Calculated properties

Task: estimate the rMS-RPBEl result for Mg$_\text{Ag}$ in AgCa$_2$ (I4/mmm, no. 139) (1 in 9) (remark: doubtful: it includes the strain energy of another functional's geometry).
Answer: substitution energy 0.62 eV

Q: What does r2SCAN+rVV10 give for Li$_\text{Si}$ in orthorhombic SiSe$_2$ (1 in 12) (remark: doubtful: it includes the strain energy of another functional's geometry)?
A: The substitution energy is 2.41 eV.

Task: estimate the PBEsol result for Se substituting for P (next to 4 In) in In7AlP2Sb6 (Pm) (1 in 4).
Answer: substitution energy -0.32 eV

Task: estimate the PET-OMAD-S (machine-learned potential) result for Li$_\text{Mg}$ (8-fold site) in CuAu$_5$Mg$_4$ (P4/mmm, no. 123) (1 in 16).
Answer: substitution energy 0.20 eV

Task: estimate the rVV10 result for Ga$_\text{Pt}$ (next to 6 Se) in Pt$_4$S$_4$Se$_3$Te (P3m1, no. 156) (1 in 12).
Answer: substitution energy -0.28 eV

Task: estimate the rVV10 result for Hg$_\text{In}$ (4-fold site) in ordered In$_{1.5}$Al$_{0.5}$Se$_3$ (Cm, no. 8) (1 in 12).
Answer: substitution energy 1.64 eV

Q: What does optPBE-vdW give for N$_\text{C}$ in AlTi$_3$C (Cmcm, no. 63) (1 in 6) (remark: doubtful: it includes the strain energy of another functional's geometry)?
A: The substitution energy is -2.04 eV.

Q: What does r2SCAN give for Al$_\text{Cd}$ (site 1 of 5) in HgCd$_5$S$_3$Se$_3$ (P3m1, no. 156) (1 in 15) (remark: doubtful)?
A: The substitution energy is 0.01 eV.

Q: What does PBEsol give for In$_\text{Al}$ in AlRu$_2$BiO$_6$ (R3, no. 146) (1 in 4)?
A: The substitution energy is 3.55 eV.

Q: What does PBEsol give for Pb substituting for Al (next to 7 Al, 6 Fe and 1 La) in LaFe5Al7 (C2) (1 in 14)?
A: The substitution energy is 1.39 eV.

Q: What does vdW-DF2 give for Sb$_\text{Ga}$ in chalcopyrite GaCuTe$_2$ (1 in 10) (remark: doubtful: it includes the strain energy of another functional's geometry)?
A: The substitution energy is 1.32 eV.

Q: What does r2SCAN+D3(BJ)-ATM give for Cl$_\text{O}$ (site 2 of 6) in LaCa$_4$B$_3$O$_{10}$ (Cm, no. 8) (1 in 20)?
A: The substitution energy is 4.97 eV.

Task: estimate the r2SCAN+D3(BJ)+SOC result for Hf$_\text{Ti}$ (7-fold site) in Ti$_5$Se$_4$ (I4/m, no. 87) (1 in 15) (remark: doubtful: it includes the strain energy of another functional's geometry).
Answer: substitution energy 0.33 eV

Task: estimate the r2SCAN+rVV10 result for Zn substituting for Ag in AgAlTe2 (I-42d) (1 in 8) (remark: doubtful: it includes the strain energy of another functional's geometry).
Answer: substitution energy 0.91 eV

Task: estimate the LDA result for a B dopant on a Zn site (site 2 of 6) in rhombohedral CdZn$_6$S$_7$ (R3m) (1 of 18 replaced) (remark: doubtful: it includes the strain energy of another functional's geometry).
Answer: substitution energy 3.06 eV

Q: What does PBEsol give for Si$_\text{Ga}$ (next to 4 Cu, 9 Ga and 1 Sc) in Ga$_7$Cu$_5$Sc (Cm, no. 8) (1 in 14)?
A: The substitution energy is 0.40 eV.

Q: What does HSE06 give for Sb$_\text{Sn}$ (site 3 of 3) in ordered Sn$_{0.375}$Ge$_{0.625}$ (Cm, no. 8) (1 in 12) (remark: doubtful: it includes the strain energy of another functional's geometry)?
A: The substitution energy is 0.50 eV.

Q: What does HSE06 give for Ag$_\text{Mg}$ in In$_4$CuMg (I4/mcm, no. 140) (1 in 4)?
A: The substitution energy is 0.08 eV.

Q: What does r2SCAN give for Br$_\text{Se}$ (next to 6 Pb) in SnPbSe$_2$ (R-3m, no. 166) (1 in 16)?
A: The substitution energy is 0.14 eV.

Q: What does MACE-MPA-0 (machine-learned potential) give for Se substituting for S in MgHgZn2S4 (I-42m) (1 in 16)?
A: The substitution energy is 0.20 eV.

Task: estimate the r2SCAN+SOC result for Al substituting for Ga in Hf2GaAs3 (P-4m2) (1 in 8) (remark: doubtful: it includes the strain energy of another functional's geometry).
Answer: substitution energy -0.05 eV

Task: estimate the r2SCAN+rVV10+SOC result for Sn$_\text{In}$ (site 2 of 3) in InTe (C2/m, no. 12) (1 in 18) (remark: doubtful: it includes the strain energy of another functional's geometry).
Answer: substitution energy 1.03 eV

Task: estimate the LDA result for Ge$_\text{Al}$ (site 2 of 2) in Al$_2$GaSc$_2$N$_5$ (R3m, no. 160) (1 in 8) (remark: doubtful: it includes the strain energy of another functional's geometry).
Answer: substitution energy 3.77 eV

Q: What does PBEsol give for N substituting for O (next to 3 Sc and 1 Zn) in ScZnGaO4 (R3m) (1 in 16)?
A: The substitution energy is 5.44 eV.